MgSiZn [#194]
functional: hybrid DFT (HSE06)
volume: 18 Å³/atom

FeSe2Tl2 [#72]
functional: DFT-PBEsol
remark: not the ground state; doubtful: it relaxed to a cell whose proportions differ from the given one's by over 8%
volume: 26 Å³/atom

CsCl-type PdTi, pressure: 7.5 GPa
functional: DFT (LDA)
density of states within about 0.2 eV of the Fermi level: 1.454 states/eV per atom
mean Fermi velocity: 3.842 10⁵ m/s

Ag2ZnSiTe4 [I-4]
functional: DFT (r2SCAN)
hole mass (harmonic mean over directions): 0.237 m_e

HgZn3S4 [P3m1], +1% biaxial strain in the (0001) plane
functional: GLLB-SC
mean electron effective mass: 0.17 m_e

Al5AsGa3P7 [#160]
functional: hybrid DFT (HSE06)
theoretical smallest direct gap: 2.650 eV

PtRu2Ti [#123]
functional: DFT-PBEsol
formation energy: -0.5 eV/atom

Al2As3In [#44], uniaxial [001] strain of +2%
functional: DFT-PBEsol
remark: without LO-TO splitting
highest zone-center phonon frequency: 348 cm-1

VCoNiSi3 [R3m], +0.75% uniaxial strain along [1-100]
functional: DFT (r2SCAN)
median energy of the optical transitions: 2.595 eV
energy relative to the unstrained cell: 0.655 meV/atom
uniaxial stress, positive in tension: 2.131 GPa

Co2Ga2Ir2NiZn [#99]
functional: DFT-PBEsol
volume: 12 Å³/atom

Bi2LaY [#123]
functional: hybrid DFT (HSE06)
theoretical band gap: 0.0 eV

Cu2Mo2Nb3 [#160], pressure: 3 GPa
functional: DFT (r2SCAN)
lattice constant a: 2.766 Å
lattice constant c: 49.72 Å
density: 9.036 g/cm³
mean distance to the nearest neighbour: 2.687 Å
shortest distance from Cu to its first shell of neighbours: 2.497 Å
longest distance from Cu to its first shell of neighbours: 2.766 Å

LuInAl2O6 [P4/mmm]
functional: DFT (LDA)
theoretical band gap: 0.0 eV

Al2K2O2STe [#25]
functional: SevenNet-0 (machine-learned potential)
bulk modulus: 38 GPa

Cl8K2Mg2Pd [#12]
functional: r²SCANh
theoretical smallest direct gap: 3.108 eV

CHfNbS [#156]
functional: DFT (LDA)
remark: doubtful: it includes the strain energy of another functional's geometry
formation energy: -1.3 eV/atom

GaS [R-3m], +2.4% uniaxial strain along [11-20], other dimensions held
functional: DFT (LDA)
remark: doubtful
mean electron effective mass: 0.35 m_e

Sc2O [P-3m1]
functional: DFT-PBEsol
bulk modulus: 110 GPa

ZrTaTi6 [Amm2]
functional: MACE-MPA-0 (machine-learned potential)
bulk modulus: 134 GPa

CrPt6Y [#123]
functional: DFT (r2SCAN)
formation energy: -0.7 eV/atom

AuCuInPd [#47]
functional: rev-vdW-DF2
volume: 16 Å³/atom

Cs2F6Pb [#225]
functional: DFT (r2SCAN)
remark: doubtful
hole mass (harmonic mean over directions): 6.443 m_e

Se2Si [#15]
functional: hybrid DFT (HSE06)
formation energy: -0.3 eV/atom
experiment: Se2Si (phase not stated): formation enthalpy -177.6 kJ/mol (single crystal, 298.15 K, fluorine combustion calorimetry)

Cs2O8S2Sr [#166]
functional: DFT (LDA)
theoretical band gap: 5.4 eV